DFT results

With CCSD(T)//ωB97X-D3(BJ), we obtain for the gas-phase dissociative electron attachment e⁻ + SiHMe(OEt)2 → SiH(OEt)2⁻ + CH3 (remark: not checked against measurements) a thermochemical onset at 0 K of 2.71 eV.

Calculations on an antiparallel bilayer of GaSe-type AlS on H-MoTe2 midway between AbA BaaB and AbA CbbC stacking (site order bottom to top, uppercase = anion, coherently strained layers) with optB86b-vdW (remark: not checked against measurements) yield a change in electrostatic potential from the bottom vacuum to the top vacuum of 52.6 mV.